Task: estimate the r2SCAN molecular dynamics result for one impact of a neutral 25 eV Ar atom on α-cristobalite SiO2(101) with 4.9 OCH3 per nm² (incident along the normal, on a line that passes 2.00 Å from H 1.9 Å above the top and 1.51 Å from H 0.6 Å above the top, slab at 0 K) (remark: one trajectory, not a mean).
Answer: largest depth attained by Ar along the inward normal from the uppermost host atom (negative above it) 4.81 angstrom, closest-approach distance r_min of the projectile to any carbon atom 2.51 angstrom, closest-approach distance r_min of the projectile to any hydrogen atom 1.79 angstrom, closest-approach distance r_min of the projectile to any oxygen atom 1.96 angstrom and closest-approach distance r_min of the projectile to any silicon atom 1.92 angstrom

Q: What does r2SCAN molecular dynamics give for one impact of a neutral 50 eV Ar atom on H/Si(100)-(2×1) (two H per dimer, one on each atom) (incident at 55° from the normal, on a line that passes 1.07 Å from H 1.4 Å above the top and 1.85 Å from Si at the top, slab at 0 K) (remark: one trajectory, not a mean)?
A: The largest depth attained by Ar along the inward normal from the uppermost host atom (negative above it) is 0.35 angstrom, the closest-approach distance r_min of the projectile to any hydrogen atom is 1.68 angstrom, the closest-approach distance r_min of the projectile to any silicon atom is 1.50 angstrom, the maximum recoil energy E_r,max of Si slab atoms is 19.20 eV and the maximum recoil energy E_r,max of H slab atoms is 2.17 eV.

Q: What does RPBE molecular dynamics give for one impact of a neutral 35 eV Ar atom on bare a-InGaZnO4 (incidence angle 0° from the normal, aiming point displaced 0.1 Å from the centre of the widest gap between the outermost atoms, closest approach of the incident line 1.13 Å to O 1.8 Å down and 1.83 Å to Zn 2.4 Å down from the top, substrate temperature 0 K) (remark: not checked against measurements; one trajectory, not a mean; a learned potential made the glass)?
A: The largest depth attained by Ar along the inward normal from the uppermost host atom (negative above it) is 6.75 angstrom and the max. target-atom recoil energy is 6.30 eV.